First-principles data

crystal  space group  case  method  formation energy [eV atom⁻¹]
Cu₂Ba₂S₃  C2/m  -  DFT-r2SCAN  -1.4
AlCuTeS  I2₁2₁2₁  -  DFT-HSE06  -0.7
Sn₂CuPd₆  P4₂/mnm  -  DFT-r2SCAN  -0.4
CdPt₆Nb  P4/mmm  -  DFT-r2SCAN  -0.6
Al₈Ti₂₄C₃₂O  Cm  spin-paired calculation  DFT-r2SCAN  -0.6
Au₅Pd₇  P-4m2  -  DFT-r2SCAN  -0.1
CuSrF₄  I4/mcm  -  DFT-HSE06  -3.0
GaAuLi₂  F-43m  -  DFT-r2SCAN  -0.5
Bi₂TlSe₄  R-3m  -  r²SCAN+rVV10  -0.4
SnZn₁₅Si₁₆As₁₆P₁₆  C2  -  HSEsol  -0.3
RbCuHfS3  Cmcm  -  DFT-r2SCAN  -1.5
Mg₄Sb₂Te  I-42d  -  r²SCAN+rVV10  -0.5